DFT results

Crystal & Symmetry & System & Theory & Remark & Surface formation energy [J m-2] \\
\hline
Ni$_{2}$CuZn(110) slab & Fm$\bar{3}$m & 8.0 Å thick film & PET-OMat-S (machine-learned potential) & - & 1.67 \\
InGaNSb(11$\bar{2}$0) slab & P3m1 & 7.8 Å thick film & DFT (LDA) & doubtful: it includes the strain energy of another functional's geometry & 0.30 \\
ZrSiC2 & P63mc & (11-20) surface, 8.4 Å film & PET-OMAD-S (machine-learned potential) & - & 1.33 \\
MoGeSi(110) slab & I4mm & 11.5 Å thick film & DFT-PBEsol & - & 2.19 \\
FeRh2Sb & I4/mmm & (100) surface, 6.1 Å film & DFT-PBE & - & 1.46 \\
WMn2B4 & Immm & (010) surface, 7.7 Å film & DFT-r2SCAN & doubtful: it includes the strain energy of another functional's geometry & 3.08 \\
WGeSi(110) slab & I4mm & 7.0 Å thick film & SevenNet-l3i5 (machine-learned potential) & - & 1.54 \\
MnCoGe(11$\bar{2}$0) slab & P6$_{3}$/mmc & 8.0 Å thick film & MACE-MPA-0 (machine-learned potential) & - & 1.55 \\
Al2GaAs3 & Imm2 & (010) surface, 18.3 Å film & RPBE & doubtful: it includes the strain energy of another functional's geometry & 0.67 \\
VW2 & Fmmm & (001) surface, 6.5 Å film & MACE-MPA-0 (machine-learned potential) & - & 3.30 \\
MnP-type WP(100) slab & Pnma & 5.8 Å thick film & PET-OMat-S (machine-learned potential) & - & 2.12 \\
MgZrN$_{2}$(11$\bar{2}$0) slab & R$\bar{3}$m & 6.4 Å thick film & DFT-PBE & - & 2.21 \\